formula  system  functional  remark  change in ionisation energy from the bare film (from the bulk band edge, mean of both faces) [eV]
vacuum-separated HfO2 (101) slab containing 8 cation planes and constructed from the non-centrosymmetric orthorhombic structure (space group Pca2_1)  1 N on O sites at the positive face and as many added H⁺ at the negative face per 36 Å² cell, polar c axis  one-shot HSE06 on r²SCAN+rVV10 orbitals and geometries  not checked against measurements; sensitive to the arrangement of H  -0.32
freestanding anatase (I41/amd) TiO2 (112) slab with 6 cation layers  H2O adsorbed on both faces, 3 per 29 Å² on each  one-shot HSE06 on r²SCAN+rVV10 orbitals and geometries  not checked against measurements; some molecules are loosely bound and turn easily; sensitive to the arrangement of H  -1.11
vacuum-separated ZrO2 (101) slab containing 6 cation planes and constructed from the non-centrosymmetric orthorhombic structure (space group Pca2_1)  polar axis [001], adsorbed species: OH⁻ (positive face) and H⁺ (negative face), 1 each per 37 Å²  one-shot HSE06 on r²SCAN+rVV10 orbitals and geometries  not checked against measurements; sensitive to the arrangement of H  -0.30
M-phase (P21/c) Hf0.5Zr0.5O2 (-111) film with 5 layers of metal ions and vacuum on both sides  alternating Hf/Zr layers, coverage of 5 H2O per 44 Å² surface cell on each side  one-shot HSE06 on r²SCAN+rVV10 orbitals and geometries  not checked against measurements; some molecules are loosely bound and turn easily; sensitive to the arrangement of H  -1.32
freestanding Al2O3 thin film with (001) surfaces and 6 cation layers derived from the bulk θ structure (C2/m)  indices based on a 11.8 × 2.9 × 5.6 Å unit cell, 2×1 supercell, coverage of 2 H2O per 34 Å² on each side  one-shot HSE06 on r²SCAN+rVV10 orbitals and geometries  not checked against measurements; sensitive to the arrangement of H  -1.21
β-Ga2O3(-201) slab in vacuum (6 cation layers, bulk space group C2/m)  indices based on a 12.2 × 3.0 × 5.8 Å unit cell, 2×1 supercell, coverage of 2 NH3 per 45 Å² on each side  one-shot HSE06 on r²SCAN+rVV10 orbitals and geometries  not checked against measurements; sensitive to the arrangement of H  -3.71
freestanding (111) film of cubic-phase CeO2 (fluorite, space group Fm-3m) with a thickness of 5 cation layers  H2O adsorbed on both faces, 1 per 51 Å² on each  one-shot HSE06 on r²SCAN+rVV10 orbitals and geometries  not checked against measurements; sensitive to the arrangement of H  0.06